Simulation summary

low-density amorphous InGaZnO4 (4.75 g/cm³), H atom (of a hydroxyl; nearest O at 0.968 and 2.65 Å; its O has Zn at 1.99 Å (which has 4 O), In at 2.12 Å (4 O), In at 2.54 Å (5 O)) at an O vacancy holding two H (charge +2; as one H on metal and a hydroxyl; the missing O was bonded to 1 In and 3 Zn; nearest metals Zn at 1.9 Å, In at 1.9 Å, Zn at 2.0 Å, Zn at 3.1 Å and Zn at 3.2 Å) by HSE06 on r²SCAN geometries (remark: such values missed their lab check, which had only other elements; a learned potential made the glass) -> ²H quadrupole coupling C_Q (eQV_zz/h) 0.295 MHz, quadrupole asymmetry parameter η 0.06